Calculated properties

MgLa2Li3Al4 [P-4m2], on the lattice of MgLa2Zn3Al4 by HSE → electronic density of states near the Fermi level (within about 0.2 eV) 0.651 states/eV per atom
TeO2F2 [P4/mmm, No. 123] by r2SCAN+D3(BJ) → 50th-percentile optical transition energy 10.92 eV
FeGaAl [I4mm], at 8 GPa by PET-OMat-S (machine-learned potential) → cell volume per atom 12.3 Å³/atom
RuCo2NiAl4 [P4/mmm, No. 123], (100) in-plane biaxial strain of +1.2% by GGA-PBEsol → cell parameter along the c axis 2.943 Å, density 6.615 g/cc, average nearest-neighbor distance ⟨d_NN⟩ 2.503 Å, shortest Al–neighbor distance in the first coordination shell 2.500 Å, distance from aluminum to the furthest atom in its first coordination sphere 2.511 Å, strain perpendicular to the (100) plane -1.019 %
Pb5C3Ge2 [P3m1, No. 156] by rev-vdW-DF2 → electronic density of states near the Fermi level (within about 0.2 eV) 0.304 states/eV per atom
BaSbH [P1, No. 1] by AM05 (remark: doubtful: it includes the strain energy of another functional's geometry) → ΔH_f -0.71 eV atom⁻¹
Au2PbSb [P4/mmm, No. 123] by rSCAN → cell volume per atom 24.5 Å³/atom
CmPt2 [Fd-3m, No. 227] by rVV10 → net magnetic moment μ 2.32 μ_B/atom
C4F6 [R-3m, No. 166] by DFT-LDA (remark: doubtful: it includes the strain energy of another functional's geometry) → ΔH_f -1.15 eV atom⁻¹
Sr2TiSnO6 [Fm-3m] by HSEsol → calculated energy band gap 4.77 eV
Sc2VAsO8 [I-4], -1% uniaxial strain along [001] by rSCAN → calculated energy band gap 2.98 eV
C2N4O4S3 [C2/c, No. 15], at 3 gigapascals by DSH → calculated E_g^dir 3.510 eV
TaSn2SSe5 [P3m1, No. 156], (0001) in-plane biaxial strain of -0.75% by rev-vdW-DF2 → electronic density of states near the Fermi level (within about 0.2 eV) 0.276 states/eV per atom, elastic strain energy 1.170 meV per atom, mean in-plane stress σ_∥ (positive = tensile) -1.047 GPa
ordered Cd0.5Hg0.5Te [P4/mmm, No. 123] by r2SCAN+D3(BJ) → calculated energy band gap 0.00 eV
Ru4IrNi [P3m1, No. 156] by r2SCAN+rVV10 → cell volume per atom 13.1 Å³/atom
CaInSn4 [Immm, No. 71], in the unit cell of SrInSn4 by r²SCAN → reflectance at 589 nm 71.85 %, refractive index n (λ = 589 nm) 2.387, extinction coefficient at 589 nm 4.738, refractive index n (λ = 193 nm) 0.457, extinction coefficient at 193 nm 2.028